{"compound": "germanium", "space_group": "Fd-3m", "system": "ordered alloy with sulfur at a site fraction x = 1/16 on the germanium sublattice, Ge15S (R3m), uncharged cell, stretched in the [111] direction with all other strains free to relax", "method": "r2SCAN meta-GGA", "interatomic distance of the most elongated Ge-S neighbor pair at 12.5% strain in tension [Å]": 3.207, "interatomic distance of the most elongated Ge-S neighbor pair at 15% strain in tension [Å]": 3.340, "interatomic distance of the most elongated Ge-S neighbor pair at 17.5% strain in tension [Å]": 3.487, "interatomic distance of the most elongated Ge-S neighbor pair at 20% strain in tension [Å]": 3.634, "interatomic distance of the most elongated Ge-S neighbor pair at 22.5% strain in tension [Å]": 3.860}